DFT results

Q: What does ωB97M-V//ωB97X-D3(BJ) give for the reactant adduct in the vapor-phase ligand-exchange step ScBr3 + Al(CH3)2Cl → ScBr2Cl + Al(CH3)2Br (multiplicity: singlet) (remark: not checked against measurements)?
A: The enthalpy at 298 K relative to the separated reactants is -125.2 kJ/mol.